r²SCAN predicts that WAlGe in F222 has an electron occupation of the 4p subshell per germanium atom of 2.7 and a Ge 4p-band center vs. EF (occupied states) of -4.48 eV.
r²SCAN gives Cu6AsSe2 in C2/c a V/N of 16.0 Å3/atom.